Computed values

We ran r2SCAN on CuSi4P3 (Pmm2) and found that its magnetic moment is 0.0 μB per atom.
We ran r2SCAN on BeGeN2 (Pmc21) and found that its magnetic moment is 0.0 μB per atom.
We ran HSE06 on MgCdSn2O6 (R3) and found that its magnetic moment is 0.0 μB per atom.
We ran optB86b-vdW on InC2N3 (Pm) and found that its magnetic moment is 0.0 μB per atom.
We ran r2SCAN on LiCu3Te2 (R-3m) and found that its magnetic moment is 0.0 μB per atom.
We ran r2SCAN+rVV10 on La3Th (P63/mmc) and found that its magnetic moment is 0.0 μB per atom.
We ran PBE on Sc3PbN (Pm-3m) and found that its magnetic moment is 0.0 μB per atom.
When GaP is calculated with HSE06, the magnetic moment is 0.0 μB per atom.
When BeICl (I212121) is calculated with r2SCAN+rVV10, the magnetic moment is 0.0 μB per atom.
When CuTe (F-43m) is calculated with r2SCAN, the magnetic moment is 0.0 μB per atom.
We ran PBE on Li3TaS4 (Pmmm) and found that its magnetic moment is 0.0 μB per atom.
We ran HSE06 on SrNb2O6 (P-3) and found that its magnetic moment is 0.0 μB per atom.